{"formula": "quaternary Heusler CrFeCoGe", "sg": "F-43m", "case": "-0.8% biaxial strain in the (001) plane", "xc": "HSE12s", "calculated band gap [eV]": 0.00}
{"formula": "Ag1 Mg2 Si1 Sr1", "sg": "I4mm", "xc": "r2SCAN", "average DOS within approximately ±0.2 eV of the Fermi level [states/eV per atom]": 0.389}
{"formula": "N2 O1 Ti3", "sg": "C2/m", "xc": "LDA", "average DOS within approximately ±0.4 eV of the Fermi level [states/eV per atom]": 0.442}
{"formula": "Zr6MoWN12", "sg": "Cm", "case": "+0.5% uniaxial strain along [010]", "xc": "r2SCAN", "V/N [Å^3/atom]": 12.5}
{"formula": "Ge1 Rh5", "sg": "C2/m", "case": "at 9 GPa", "xc": "r2SCAN", "calculated band gap [eV]": 0.00}
{"formula": "Ge1 Nb2", "sg": "I4/mcm", "xc": "HSE06", "calculated band gap [eV]": 0.00, "expt.": "Ge1 Nb2 (phase not stated): band gap = 0 eV (a metal, no gap)"}
{"formula": "Al5 Ti1 W2", "sg": "P4/mmm", "xc": "HSE12s", "average DOS within approximately ±0.2 eV of the Fermi level [states/eV per atom]": 0.338}
{"formula": "Mn1 P1 Pd5", "sg": "P4/mmm", "case": "on the lattice of MnNi5P", "xc": "PBEsol", "average DOS within approximately ±0.2 eV of the Fermi level [states/eV per atom]": 0.230, "degree of spin polarisation around E_F [%]": 64.85, "largest atomic spin magnetic moment [μB]": 3.485, "magnetocrystalline anisotropy energy (positive for an easy axis) [meV/atom]": -0.026, "K_MCA (> 0 for an easy axis) [MJ/m³]": -0.371, "M_orb for the most magnetic atomic species [μB]": 0.005}
{"formula": "Au2Ge3", "sg": "P63/mmc", "xc": "r2SCAN", "V/N [Å^3/atom]": 20.0}
{"formula": "Cl6 Na1 Sb1 Sr1", "sg": "P312", "case": "on the lattice of NaCaSbCl6", "xc": "MACE-MPA-0+D3(BJ) (machine-learned potential)", "bulk modulus K [GPa]": 27}
{"formula": "Al2 Ir1 Ni3 Pt6", "sg": "P3m1", "xc": "HSE06", "calculated band gap [eV]": 0.00}
{"formula": "Pb2RuTaO6", "sg": "P4/mmm", "xc": "MS2", "V/N [Å^3/atom]": 12.9}
{"formula": "MgTaRu2", "sg": "Fm-3m", "xc": "HSE06", "V/N [Å^3/atom]": 14.9}
{"formula": "Sc5PTe4", "sg": "Immm", "xc": "PBEsol", "bulk modulus K [GPa]": 74}
{"formula": "TiV2Co", "sg": "Immm", "xc": "HSE06", "V/N [Å^3/atom]": 12.9}
{"formula": "Al1 Hf2 K1 O6", "sg": "Amm2", "xc": "PBEsol", "reciprocal of the direction-averaged inverse hole effective mass [m0]": 1.859}